Calculated properties

amorphous WO₃ with 4.1 OH/nm² (native-oxide model for W) after O-H* + MoO₂Br₂ → O-MoO₂Br* + HBr, reaction MoO2Br* + H2 → MoHOBr(OH)*, lateral cell area 1.46 nm², under 10 Pa of gas by transition-state theory on rev-vdW-DF2//r2SCAN+rVV10 (remark: not checked against measurements; one patch of a glass that a learned potential made; with estimated vibrations) -> log k (base 10, k in s⁻¹) for the surface reaction from the adsorbed state at 250 °C -3.6
amorphous HfO₂ with 6.7 OH/nm², reaction O-H* + Hf(NMe2)4 → O-Hf(NMe2)3* + HNMe2 (Hf(NMe2)4 = tetrakis(dimethylamido)hafnium) at a full inhibitor layer of butanoic acid (bound by nPrCOOH + OH* → C4H7O2* + H2O; 5.0 per nm²), less one molecule per cell,, lateral cell area 1.19 nm², under 10 Pa of gas by transition-state theory on r2SCAN+rVV10 (remark: not checked against measurements; a surface atom is drawn up, over an unknown barrier; an unconfirmed saddle; one patch of a glass that a learned potential made; the top may be a constrained point on the way into the layer; with estimated vibrations) -> activation energy of the reaction from the adsorbed state, from the local Arrhenius slope at 250 °C 1.21 eV, base-10 logarithm of the Arrhenius A factor for reaction from the adsorbed precursor state in s⁻¹ at 250 °C 9.2, log k (base 10, k in s⁻¹) for the surface reaction from the adsorbed state at 250 °C -2.4, log10 of the backward rate constant (s⁻¹) at 250 °C 5.0, decadic logarithm of the reaction probability per incident molecule at 250 °C -14.3
(111) face of TiN with a complete fluorine adlayer in the bulk-continuation nitrogen sites, reaction Ru(dmbd)(CO)3 → Ru(dmbd)(CO)2* + CO (Ru(dmbd)(CO)3 = tricarbonyl(2,3-dimethylbutadiene)ruthenium), lateral cell area 0.93 nm², under 10 Pa of gas by transition-state theory on rev-vdW-DF2//r2SCAN+rVV10 (remark: this method missed its lab check on sticking probabilities; a higher saddle may lie on the way; an upper limit; the final products' energy is unknown; the product isn't quite the equation's) -> log₁₀ of the net reaction rate per surface site (s⁻¹) at 150 °C, side reactions ignored -16.4, log₁₀ of the net reaction rate per surface site (s⁻¹) at 250 °C, side reactions ignored -13.3, log₁₀ of the net reaction rate per surface site (s⁻¹) at 350 °C, side reactions ignored -11.2, log₁₀ of the net reaction rate per surface site (s⁻¹) at 450 °C, side reactions ignored -9.6
wurtzite CoO(0001) with 5.7 bridging OH per nm² (a model of cobalt's native oxide), MoO2Br2 adsorbed, 1.40 nm² cell by r2SCAN+rVV10 (remark: includes a rearrangement of the surface) -> shortest distance from the molecule's Mo to the surface's O 1.79 Å, shortest distance from the molecule's Br to the surface's Co 2.46 Å, shortest distance from the molecule's O to the surface's Co 1.95 Å, max. Δd/d0 of the molecule's Mo-Br bonds on adsorption 17 %, total Bader charge of the adsorbed molecule -0.54 e